Computed values

Compound & Symmetry & Method & Enthalpy of formation [eV atom⁻¹] \\
\hline
K$_{4}$GeSe$_{4}$ & P$\bar{4}$3n & r2SCAN+rVV10 & -1.19 \\
Y$_{3}$InN & Pm$\bar{3}$m & DFT (PBE) & -1.03 \\
KAlTe2 & C2/c & r2SCAN+rVV10 & -0.94 \\
TlPb$_{2}$O$_{2}$Br & P4/nmm & HSE06+D3 & -0.95 \\